{"formula": "Cr2InTe4", "sg": "I41/amd", "xc": "DFT-HSE06", "DOS within ~0.4 eV of E_F [states/eV per atom]": 0.233, "spin polarisation near the Fermi level [%]": 79.75, "largest local spin magnetic moment μ_spin [Bohr magnetons]": 3.685}
{"formula": "Pd₃Si₄", "sg": "No. 12", "xc": "DFT-r2SCAN", "DOS within ~0.4 eV of E_F [states/eV per atom]": 0.311}
{"formula": "WRh₃", "sg": "No. 194", "case": "Rh-site Nb, 1 in 18", "xc": "r²SCAN+rVV10", "DOS within ~0.4 eV of E_F [states/eV per atom]": 0.713}
{"formula": "Ta3Mo3C5N", "sg": "P2", "xc": "DFT-PBEsol", "DOS within ~0.4 eV of E_F [states/eV per atom]": 0.487, "polycrystalline shear modulus in the Voigt-Reuss-Hill approximation [GPa]": 208.1, "VRH Young's modulus [GPa]": 519.7, "highest zone-center phonon frequency of the computed cell [cm⁻¹]": 673.9, "enthalpy of mixing ΔH_mix from the Pmm2 end members TaMoN₂ and TaMoC₂ [meV/atom]": -44.27, "VRH Poisson's ratio": 0.249}